Computed values

compound & space group & theory & result & experiment \\
\hline
SnSi2 & I-4m2 & DFT-r2SCAN & density 3.933 g/cm³; mean distance to the nearest neighbour 2.493 Å; lattice constant a 4.103 Å; lattice constant c 17.54 Å; mean distance from the Sn site to its 4 nearest neighbours 2.573 Å & - \\
K$_2$Te & #129 & DFT-HSE06 & density 2.691 g/cm³; mean distance to the nearest neighbour 3.464 Å; lattice constant a 5.302 Å; lattice constant c 9.037 Å; mean distance from the K site to its first shell of neighbours 3.909 Å & K2Te (phase not stated): density = 2.51 g/cm³ (cubic) \\
InGaP$_2$ & #156 & DFT-r2SCAN & density 4.455 g/cm³; mean distance to the nearest neighbour 2.414 Å; lattice constant a 4.002 Å; lattice constant c 6.624 Å; mean distance from the P site to its 4 nearest neighbours 2.464 Å & - \\
In$_2$P$_2$S$_2$Te$_3$Se$_3$ & #1 & DFT-r2SCAN & density 4.347 g/cm³; mean distance to the nearest neighbour 2.281 Å; lattice constant a 6.472 Å; lattice constant b 6.662 Å; lattice constant c 8.690 Å; mean distance from Se to its nearest neighbour 2.228 Å & - \\
KInF$_2$Cl$_2$ & #123 & DFT-HSE06 & density 3.030 g/cm³; mean distance to the nearest neighbour 2.435 Å; lattice constant a 4.192 Å; lattice constant c 8.195 Å; mean distance from the K site to its 8 nearest neighbours 3.382 Å & - \\
La2CuZnAl6 & P4mm & DFT-r2SCAN & density 4.741 g/cm³; mean distance to the nearest neighbour 2.632 Å; lattice constant a 4.304 Å; lattice constant c 10.75 Å & - \\
InGaAs$_2$ & #156 & DFT-r2SCAN & density 5.423 g/cm³; mean distance to the nearest neighbour 2.518 Å; lattice constant a 4.163 Å; lattice constant c 20.46 Å; mean distance from the As site to its 4 nearest neighbours 2.554 Å & - \\
Zn2Ga2S5 & P-3m1 & HSE06+D3 & density 4.096 g/cm³; mean distance to the nearest neighbour 2.320 Å; lattice constant a 3.650 Å; lattice constant c 15.13 Å; mean distance from the Zn site to its 6 nearest neighbours 2.512 Å & - \\